Simulation summary

* Ga3AlPSb3 [P3m1], (11-20) surface, 8.4 Å film: DFT (LDA) conduction band minimum below the vacuum level 3.99 eV
* Te2SeO7, Bi(Te) center in a sheet, 1 in 8: HISS conduction band minimum below the vacuum level 7.62 eV
* GaInNAs(11-20) slab [#156], 7.5 Å film: DFT (PBEsol) conduction band minimum below the vacuum level 4.53 eV
* ZrO2 [Pca21], (110) surface, 10.9 Å film: DFT (PBEsol) conduction band minimum below the vacuum level 2.15 eV; vs experiment: ZrO2 (phase not stated): electron affinity 2.5 eV